First-principles data

formula & symmetry & case & functional & remark & result \\
\hline
monoclinic Al$_{6}$ZnMg$_{2}$ & C2/m, no. 12 & - & DFT-PBEsol & - & bulk modulus B 65 GPa \\
tetragonal ordered ZnSn$_{0.5}$Ge$_{0.5}$P$_{2}$ & I$\bar{4}$, no. 82 & - & DFT-PBEsol & - & heat of formation -0.20 eV atom⁻¹ \\
tetragonal RhRuBa$_{2}$Ge$_{2}$ & P$\bar{4}$m2, no. 115 & - & PET-OMat-S (machine-learned potential) & - & average volume per atom 28.0 Å³ per atom \\
tetragonal Ni$_{2}$Co & I4/mmm, no. 139 & +1% (001) biaxial strain, out-of-plane dimension fixed & DFT-PBEsol & without LO-TO splitting & top zone-centre optical mode 280 cm^-1 \\
tetragonal LuSrSb & I4/mmm, no. 139 & - & DFT-r2SCAN & - & heat of formation -0.94 eV atom⁻¹ \\
cubic AuCaSrP & F$\bar{4}$3m, no. 216 & - & N12-SX & without LO-TO splitting & top zone-centre optical mode 169 cm^-1 \\
monoclinic SbInSe$_{2}$Te & Cm, no. 8 & using the SbGaSe$_{2}$Te cell parameters & r²SCAN+D3(BJ) & - & lowest optical phonon frequency at Γ (imaginary shown as negative) 39.34 cm^-1 \\
tetragonal PdZr$_{2}$Sb$_{3}$ & P$\bar{4}$m2, no. 115 & -1.5% (001) biaxial strain & DFT-HSE06 & - & lowest optical phonon frequency at Γ (imaginary shown as negative) 66.98 cm^-1 \\
orthorhombic ordered Cd$_{0.2}$Hg$_{0.2}$Zn$_{0.6}$S & Imm2, no. 44 & - & DFT-PBEsol & - & transverse elastic wave velocity in the polycrystal 2.215 km s⁻¹; Debye temperature from elastic constants 266.8 K \\
Ti4C3 & C2/m & on the lattice of V4C3 & DFT-PBEsol & - & intrinsic resistivity at 300 K 14.1 μΩ-cm \\
trigonal SrMg$_{2}$SbBi & P3m1, no. 156 & - & GLLB-SC & - & directionally averaged hole effective mass (harmonic mean) 0.221 m₀ \\
cubic AgY$_{2}$Cd & Fm$\bar{3}$m, no. 225 & - & HSE12s & - & electronic DOS in a window of about ±0.2 eV centered on the Fermi energy 0.661 states/eV per atom; average Fermi velocity 5.263 10⁵ m/s \\